We ran PBEsol ΔSCF on r2SCAN+rVV10 geometries on an I atom (bonded to H, and to Co of the surface) of intact adsorbed HI on bare CoSi2(111), ending in a Si-Co-Si trilayer (coverage 0.91 per nm²) (remark: not checked against measurements; at best metastable, as a reacted form is lower) and found that its core-level I 3d5/2 binding-energy shift (relative to I bonded to H in gaseous HI, after adding the adsorbate-free surface's work function) is -1.59 eV.

When the gas-phase dissociation Ge(vinyl)2 → Ge(vinyl) + C2H3 is calculated with ωB97M-V//ωB97X-D3(BJ) (remark: not checked against measurements), the bond dissociation energy at 0 K is 3.23 eV.

We ran RPBE on rescaled rev-vdW-DF2 geometries on one I atom filling a single Si vacancy in the top atomic layer of the Si-terminated (021) facet of ZrSi2 (axes c < a < b, I relaxes off the site) (remark: the same calculation in rev-vdW-DF2 missed its lab check on pure metals) and found that its substitution energy (I taken from gaseous HI minus ½ H2, Si returned to solid Si) is -1.54 eV and its segregation energy (from the like site 5.6 Å deep, negative if this site is favored) is -5.08 eV.

When the reaction SiH2Cl2(g) → SiHCl2* + H* (dissociative adsorption) at the two atoms of one dimer (bare Ge and bare Ge) on clean Si0.75Ge0.25(001)-(2×1) strained to Si (−1.0%) (2.36 nm² cell) is calculated with r2SCAN+rVV10 (remark: one random arrangement of the alloy), the Si-Ge distance at the transition state (a bond that the reaction forms) is 2.84 Å, the H-Ge distance at the transition state (a bond that the reaction forms) is 1.77 Å, the Si-H distance at the transition state (a bond that the reaction breaks) is 1.63 Å and the lower bound on the transition state's imaginary frequency is 157 cm-1.

We ran ωB97M-V//ωB97X-D3(BJ) on the gas-phase dissociative ionization e⁻ + S(OH)(OiPr) → S(OH)⁺ + OiPr + 2 e⁻ (remark: not checked against measurements) and found that its thermochemical threshold energy at 0 K is 12.25 eV.

We ran r2SCAN ΔSCF on r2SCAN+rVV10 geometries on an N atom (in a molecule with no bond to the surface; bonded to 2 N; accepting an H bond from O) of intact adsorbed benzotriazole on amorphous SiO2 with 4.1 OH per nm² (coverage 0.69 per nm²) (remark: its lab check passed, but had no case like this; one small patch, and a learned potential made the glass; the surface is metastable, as it has a lower form) and found that its core-level N 1s binding energy (from the vacuum level of the adsorbate-free surface, calibrated to one measured line) is 406.36 eV.

When Pca2₁ ZrO2 with 9.38% Mn on cation sites, compensated by vacancies on 4.69% of O sites (stress-free, one quasi-random Zr29Mn3O61 cell, lowest unconstrained path found for polarization reversal in 32 formula units) is calculated with PBEsol (remark: not checked against measurements; a more distorted form of the stress-free polar phase is lower; its saddle is one of uniform reversal), the switching barrier is 10.7 meV per formula unit.

When a substrate-free layer, 0.5 nm thick, parallel to the (001) plane of titanium monosilicide in Pnma (8 atomic layers, both faces Si/Ti-terminated and cut 1.13 Å above the next Si/Ti layer) is calculated with PBEsol on rescaled r2SCAN geometries, the density of states at the Fermi level is 0.716 states/(eV atom).

When a Fe atom occupying a Sr lattice site in cubic strontium titanate (with the pure elements as reservoirs) is calculated with r2SCAN with HSE06 band edges (remark: not checked against measurements), the formation energy with Fermi level in mid gap is 5.09 eV and the most stable charge with Fermi level in mid gap is 1 e.

We ran scalar-relativistic r2SCAN on an isolated pair of neutral Be and Re atoms (lowest electronic state found, spin-unrestricted) and found that its expectation value of S² (1 Å apart) is 0.77, its expectation value of S² (1.1 Å apart) is 3.90, its expectation value of S² (1.2 Å apart) is 3.95, its expectation value of S² (1.3 Å apart) is 3.98, its expectation value of S² (1.4 Å apart) is 3.97 and its expectation value of S² (1.5 Å apart) is 3.95.

We ran r2SCAN ΔSCF on a N atom occupying an O lattice site next to a vacant O site in beta-gallium oxide (charge +1, on the Ga site with 4 O at 1.84 to 1.87 Å, the O site with 4 Ga at 1.87 to 2.08 Å and the O site with 4 Ga at 1.87 to 2.08 Å, atom: Ga with 4 O at 1.87 to 2.17 Å and 1 N at 1.94 Å, 1.9 Å from the defect) (remark: such values missed their lab check, which had only other elements) and found that its core-level Ga 2p binding-energy shift (relative to the same site in the perfect crystal) is 0.19 eV, its core-level Ga 2p binding-energy shift (relative to the mean over Ga's sites in the perfect crystal) is 0.15 eV, its initial-state part of the Ga 2p shift (relative to the same site in the perfect crystal) is 0.36 eV and its final-state (screening) part of the Ga 2p shift (relative to the same site in the perfect crystal) is -0.17 eV.

We ran r2SCAN on a Si dangling bond (backed by two Si and one Ge) with added Cl near the interface of HfO2/SiO2 on Si0.75Ge0.25(001) strained to Si (0.5 Å into the Si0.75Ge0.25 from interface 1, the upper (001) face of Si0.75Ge0.25 against SiO2) (remark: one site in one model; the site was built around H, so may be tight; a lower structure may be missing; not checked against measurements) and found that its binding energy (positive if bound) relative to a free Cl atom (charge 0 before and after) is 4.15 eV, its binding energy (positive if bound) relative to a free Cl atom (Fermi level at the VBM of Si0.75Ge0.25) is 4.15 eV, its binding energy (positive if bound) relative to a free Cl atom (Fermi level at mid-gap of Si0.75Ge0.25) is 4.15 eV and its binding energy (positive if bound) relative to a free Cl atom (Fermi level at the CBM of Si0.75Ge0.25) is 3.93 eV.

When H2O adsorbed on Si-terminated PtSi(011) (axes b < a < c) is calculated with r2SCAN+rVV10//rev-vdW-DF2 (remark: the same calculation in rev-vdW-DF2 missed its lab check on binding energies), the harmonic free energy of adsorption at 10 Pa (200 °C) is 0.40 eV, the harmonic free energy of adsorption at 10 Pa (300 °C) is 0.62 eV and the harmonic free energy of adsorption at 10 Pa (400 °C) is 0.83 eV.

When H2 adsorbed on a full inhibitor layer of hexamethyldisilazane (bound by SiMe3(NHSiMe3) → Si2C6H18N* + ½ H2; 1.7 per nm²) on clean TiN(100) (1.78 nm² cell, gas at 10 Pa) is calculated with transition-state theory on rev-vdW-DF2//r2SCAN+rVV10 (remark: r2SCAN+rVV10 missed its lab check on layers' densities and losses), the log10 of the equilibrium fractional coverage by the intact molecule, ignoring reactions (250 °C) is -6.3.

We ran HSE06 on r2SCAN geometries on an O atom (bonded to 2 In, 1 Ga and 1 Zn; 3.42 Å from the defect) at an O vacancy (charge 0; the missing O was bonded to 2 In and 1 Zn; nearest metals Zn at 1.7 Å, In at 1.8 Å, In at 2.2 Å, Zn at 2.7 Å and Zn at 3.1 Å) in amorphous form of InGaZnO4 (remark: such values missed their lab check; a learned potential made the glass) and found that its quadrupole coupling C_Q of ¹⁷O is -2.76 MHz.

When ligand substitution in water ([Cu(H2O)4]⁺ + C2O4²⁻ ⇄ [Cu(C2O4)(H2O)]⁻ + 3 H2O) (ligand, in any protonation state: oxalate) is calculated with ωB97M-V/C-PCM//B3LYP-D4 with no outer waters (remark: the same calculation in ωB97M-V/SMD missed its lab check), the log10 of the binding constant at 25 °C is 13.0.

We ran HISS on a near-interface C dangling bond (top-layer C_Si, three C–C back bonds) in model 4 of polar-face 4H-SiC/SiO2 (0.9 Å into the 4H-SiC from interface 1, the Si face, (0001), of 4H-SiC against SiO2, total charge +1, reaction: C-H → bare C + H in a nearby bond) (remark: one path at one site in one model; the bonds that change differ from those named; more than one step, with one saddle converged; the same calculation in HSE06 missed its lab check) and found that its reverse barrier is 0.21 eV.

We ran RPBE//r2SCAN+rVV10 on the reaction GeH2* → Ge* + H2(g) (elimination from an adsorbed fragment; the group's H leaves with one of its own H atoms) bridging neighbouring atoms of two dimers in one row (Si and Si) on Si(001)-(2×1):H surface, apart from the reacting sites (2.36 nm² cell) (remark: not checked against measurements) and found that its activation barrier is 1.54 eV and its reverse barrier (from the adsorbed products) is 1.12 eV.

When one CO molecule in phosphosilicate glass with one P to eight Si (modelled as Si32P4O74) is calculated with rev-vdW-DF2 on r2SCAN+rVV10 geometries (remark: not checked against measurements; the glass is a bond-switching model), the solution energy at the lowest site (from the free gas, negative if bound, median over 5 cells) is -0.26 eV.

We ran HSE06 on r2SCAN+rVV10 geometries on brookite TiO2:La (2 La_Ti + 1 V_O per 16 f.u.) (lowest arrangement found, stress-free) (remark: the same calculation in r2SCAN+rVV10 missed its lab check; the rutile cell is partly reconstructed; the rutile cell can't hold a distortion that may lower it; the brookite cell is partly reconstructed; these methods wrongly put other TiO2 phases below rutile; the brookite cell's phonons weren't tested) and found that its energy relative to the rutile phase is -56.7 meV per formula unit.

We ran harmonic transition-state theory on RPBE//rev-vdW-DF2 on the reaction AlH(CH3)2Cl* + ScCl2* → Al(CH3)2Cl* + ScHCl2* on Al/Sc-terminated Al3Sc(111) (remark: the barrier may be too low, as DFT didn't follow the whole path) and found that its log10 of the backward rate constant in s⁻¹ (300 °C, per site at unit coverages) is 11.5.

We ran r2SCAN+rVV10 on the reaction Si-C + CH3OH → Si-OCH3 + H-C of one molecule with one Si-C bond in non-crystalline SiCN hydrogenated to 39 at.% H (cell formula Si36N22C28H54) (at one 1.9 Å bond picked as typical, with the attacked Si bonded to 1 N and 3 C, and the leaving C to 1 H and 3 Si at angles of 104°, 110° and 121° to the bond, before the molecule comes) (remark: the glass is a bond-switching model) and found that its Bader charge of the attacked Si is 2.82 e and its Bader charge of the leaving C is -2.09 e.

When the transition state of the gas-phase ligand exchange IrCl(CO)3 + Zn(C2H5)2 → Ir(C2H5)(CO)3 + Zn(C2H5)Cl (singlet path) is calculated with ωB97X-D3(BJ), the Zn-Cl distance (forming bond) is 2.77 Å and the Zn-Cl Mayer bond order (forming bond) is 0.21.

We ran ωB97X-D3(BJ) on gaseous TaF4(NCO) (name: tetrafluoro(isocyanato)tantalum) and found that its largest F-Ta-N angle is 117 degrees.

When atomic H adsorbed on θ-TaN(0001), with a full layer of NH in the places of the next N (coverage 1.12 per nm²) is calculated with r2SCAN+rVV10 (remark: an idealized termination), the deformation energy of the surface is 0.14 eV, the interaction energy of the deformed adsorbate and surface is -2.60 eV, the nonlocal dispersion term of the adsorption energy is -0.05 eV, the zero-point energy change on adsorption is 0.32 eV and the highest harmonic wavenumber of the adsorbate is 2138 cm-1.

When one Sb atom on free-standing pristine monolayer h-BN is calculated with RPBE on r2SCAN+rVV10 geometries (remark: the same calculation in r2SCAN+rVV10 missed its lab check), the binding energy (at its deepest site, against the free atom, positive if bound) is -0.11 eV and the energy relative to the free atom (at the transition state for passing through) is 9.32 eV.

We ran B2GP-PLYP-D3(BJ)//ωB97X-D3(BJ) on the gas-phase dissociation n-Si4H10 → SiH3SiH2SiH2 + SiH3 (parent molecule: tetrasilane) (remark: not checked against measurements) and found that its bond dissociation energy at 0 K is 3.14 eV.

We ran PBEsol ΔSCF on r2SCAN geometries on an O atom (bonded to 3 Hf at 2.00 to 2.18 Å; 4.3 Å into the monoclinic HfO2(010) from the electrode's outer plane) in a stack of TiN(001)/monoclinic HfO2(010)/TiN(001) capacitor with excess oxygen (3.7 atoms/nm²) (remark: atoms' shifts narrowly missed their lab check; one small model of the interface; the oxide's binding energies are probably too high) and found that its core-level O 1s binding energy (from the Fermi level, calibrated to one measured line) is 530.62 eV.

We ran rev-vdW-DF2 on solid Al(C12H28NSi2)2(Me) (C12H28NSi2 has SMILES CC(C)(C)C(=C[Si](C)(C)C)[N-][Si](C)(C)C) (molecular crystal, space group P21/c, 4 formula units per primitive cell) and found that its density is 1.054 g/cm³ and its lattice constant along the unique axis is 20.083 Å.

When a free pair of neutral lithium and copper atoms (lowest electronic state found, relative to the separate atoms) is calculated with scalar-relativistic CCSD(T) (remark: not checked against measurements), the interaction energy (0.07 Å apart) is 10675.5 eV, the interaction energy (0.1 Å apart) is 6258.3 eV, the interaction energy (0.125 Å apart) is 4374.7 eV, the interaction energy (0.15 Å apart) is 3198.8 eV, the interaction energy (0.2 Å apart) is 1840.6 eV and the interaction energy (0.25 Å apart) is 1127.5 eV.

When the reaction 1/2 F2(g) → F(surface) on RuAl(110) + 1.0 F/nm² (adsorbed on the bare surface) (1.00 nm² cell) is calculated with RPBE//r2SCAN+rVV10 (remark: r2SCAN+rVV10 missed its lab check; r2SCAN+rVV10's magnetism here may be an artefact), the mean reaction energy (from zero up to this coverage) is -3.11 eV.

We ran HSE06 on a P atom occupying a C lattice site next to a vacant C site in 4H-silicon carbide in P63mc (4H polytype, charge +2, spin 1/2, on the quasi-cubic site of C and the quasi-cubic site of C, about C1 symmetry) and found that its net spin on all the C atoms is 0.31 electrons, its net spin on all the P atoms is 0.01 electrons and its net spin on all the Si atoms is 0.69 electrons.